Simulation summary

formula; space group; theory; DOS near EF (about ±0.2 eV) [states/eV per atom]
YNbSe2Te2; P-6m2; vdW-DF-cx; 0.962